According to DFT (LDA), NbRu$_2$Zn [P4/mmm, tetragonal] has a density of states within about 0.4 eV of the Fermi level of 0.610 states/eV per atom.